DFT results

[PBE+D3(BJ)] Cd2I3Cl in R-3m, -0.8% biaxial strain in the (0001) plane (remark: doubtful): mh* (harmonic average over directions) = 0.799 m_e